DFT results

Calculations on SnSc6Te10 (R-3m) (+1.5% biaxial strain in the (0001) plane) with rVV10 yield an energy relative to the unstrained cell of 3.305 meV/atom and a mean in-plane stress, positive in tension of 1.113 GPa.